Computed values

[r2SCAN + T-matrix] monoclinic HfO₂ (#14), molybdenum-on-hafnium substitution, defect charge of +2 (remark: not checked against measurements; the defect's scattering is probably a little low; a charged defect's resonance can depend on the cell's size; the host's anharmonic force constants fit less well than usual): lowest resonant phonon-scattering frequency (sharp or broad, from the scattering phase shifts) = 6.1 THz
[ωB97X-D3(BJ)] gas-phase TS for protolytic formation of MoO(NH₂)₃Cl from MoO(NH₂)₂Cl₂ and NH₃ with release of HCl, step 1 of the 2-step singlet mechanism: Mo-Cl distance (bond that the reaction breaks) = 3.30 Å, Mo-Cl Mayer bond order (bond that the reaction breaks) = 0.28, H-N distance (bond that the reaction breaks) = 1.06 Å, H-N Mayer bond order (bond that the reaction breaks) = 0.83, Mo-N distance (bond that the reaction forms) = 2.19 Å, Mo-N Mayer bond order (bond that the reaction forms) = 0.63
[r2SCAN meta-GGA] cubic ZrN (#225), niobium interstitial: Bader charge of Nb = 0.72 e, magnetic moment of Nb = 0 μB, relaxation volume = 26.6 Å³, shortest Nb-N distance = 2.06 Å, shortest Nb-Zr distance = 2.22 Å
[r2SCAN-D4/SMD//B3LYP-D4] Ga–As bond oxidation in Ga(OH)₂(H₂O)-AsH₂ (GaAs model cluster) by aqueous HO₂⁻, with 3 extra water molecules treated explicitly, 1 mol L⁻¹ etchant, oxidation via a multistep mechanism (remark: this method missed its lab check; the change with temperature is unreliable; the metal has fewer neighbors than in many solids, so may react far more easily than its film; the metal may hold too few waters; ωB97M-V's barriers on metals are below measured ones): log10 of the Eyring rate per bond in s⁻¹ (80 °C, 1 mol/L of etchant) = 4.6